| compound | symmetry | functional | result | measured |
|---|---|---|---|---|
| cubic copper diselenide | - | r2SCAN | mass per unit volume 6.38 g/cm^3; ΔE vs. competing phases 9 meV per atom; cohesive energy (E_coh) 3.11 eV atom⁻¹; D(EF) 0.57 per eV per atom | - |
| CaAlSiO₄F | C2/c, No. 15 | r2SCAN | mass per unit volume 3.44 g/cm^3; ΔE vs. competing phases -1 meV per atom; cohesive energy (E_coh) 6.26 eV atom⁻¹ | - |
| CdSc₂S₄ thiospinel | - | r2SCAN | mass per unit volume 3.51 g/cm^3; ΔE vs. competing phases -21 meV per atom; cohesive energy (E_coh) 4.81 eV atom⁻¹ | - |
| Rb₂BaNb₂O₇ | C2/m, No. 12 | r2SCAN | mass per unit volume 5.41 g/cm^3; ΔE vs. competing phases -31 meV per atom; cohesive energy (E_coh) 5.86 eV atom⁻¹ | - |
| LaY₅Cu₄ | P4/m, No. 83 | r2SCAN | mass per unit volume 5.78 g/cm^3; ΔE vs. competing phases 72 meV per atom; cohesive energy (E_coh) 4.13 eV atom⁻¹; D(EF) 1.07 per eV per atom | - |
| Ca₂Ga₂Br | P6₃/mmc, No. 194 | rev-vdW-DF2 | mass per unit volume 3.95 g/cm^3; ΔE vs. competing phases 24 meV per atom; D(EF) 0.34 per eV per atom | - |
| PbS (lead monosulfide) | Pnma, No. 62 | r²SCAN+rVV10 | mass per unit volume 7.58 g/cm^3; ΔE vs. competing phases 14 meV per atom; cohesive energy (E_coh) 3.75 eV atom⁻¹ | PbS (Fm-3m): cohesive energy 574.2 kJ/mol (298 K); PbS (cubic, Fm-3m): density 7500 kg/m³ (299 K) |
| AgCuZnSnTe₄ | I-4, No. 82 | r2SCAN | mass per unit volume 5.92 g/cm^3; ΔE vs. competing phases 5 meV per atom; cohesive energy (E_coh) 2.84 eV atom⁻¹ | - |
| Ca2In3Sn3 | Pmmm | r2SCAN | mass per unit volume 6.18 g/cm^3; ΔE vs. competing phases 41 meV per atom; cohesive energy (E_coh) 3.03 eV atom⁻¹; D(EF) 0.48 per eV per atom | - |
| Cd4TeSe3 | Pmm2 | r²SCAN+rVV10 | mass per unit volume 5.66 g/cm^3; ΔE vs. competing phases 8 meV per atom; cohesive energy (E_coh) 2.64 eV atom⁻¹ | - |
| Li₄Ca₃P₄ | Immm, No. 71 | r2SCAN | mass per unit volume 2.31 g/cm^3; ΔE vs. competing phases -1 meV per atom; cohesive energy (E_coh) 3.47 eV atom⁻¹ | - |
| NaGaVO₄ | P2/c, No. 13 | r²SCAN+U | mass per unit volume 4.12 g/cm^3; ΔE vs. competing phases 97 meV per atom | - |